DFT results

## Am₂(C₂O₄)₃·6H₂O (space group P1̄)
r2SCAN+rVV10 results
average volume of americium atoms by Bader partitioning: 16.7 Å^3
average volume of hydrogen atoms by Bader partitioning: 1.8 Å^3
average volume of carbon atoms by Bader partitioning: 5.0 Å^3
average volume of oxygen atoms by Bader partitioning: 16.1 Å^3

## Ga₂Li₂Pt (space group R3̄m)
r²SCAN results
average volume of lithium atoms by Bader partitioning: 3.4 Å^3
average volume of platinum atoms by Bader partitioning: 27.6 Å^3
average volume of gallium atoms by Bader partitioning: 18.0 Å^3

## CoRhTe4 (space group P2/m)
r2SCAN+rVV10 results
average volume of cobalt atoms by Bader partitioning: 12.2 Å^3
average volume of rhodium atoms by Bader partitioning: 17.7 Å^3
average volume of tellurium atoms by Bader partitioning: 27.5 Å^3

## CuInZr₂ (space group P4/mmm)
r²SCAN results
average volume of zirconium atoms by Bader partitioning: 17.0 Å^3
average volume of copper atoms by Bader partitioning: 18.9 Å^3
average volume of indium atoms by Bader partitioning: 25.0 Å^3

## As₃La₂Pd₄Zn (space group P4̄m2)
r²SCAN results
average volume of lanthanum atoms by Bader partitioning: 21.7 Å^3
average volume of palladium atoms by Bader partitioning: 19.2 Å^3
average volume of zinc atoms by Bader partitioning: 14.4 Å^3
average volume of arsenic atoms by Bader partitioning: 19.8 Å^3

## C15 Ni₂Y
r²SCAN results
average volume of yttrium atoms by Bader partitioning: 14.5 Å^3
average volume of nickel atoms by Bader partitioning: 15.3 Å^3

## PdSc₃ (space group Immm)
r²SCAN results
average volume of scandium atoms by Bader partitioning: 16.9 Å^3
average volume of palladium atoms by Bader partitioning: 33.7 Å^3

## Li₃PaTe₄ (space group P2/c)
r2SCAN+rVV10 results
average volume of lithium atoms by Bader partitioning: 4.2 Å^3
average volume of protactinium atoms by Bader partitioning: 21.9 Å^3
average volume of tellurium atoms by Bader partitioning: 46.0 Å^3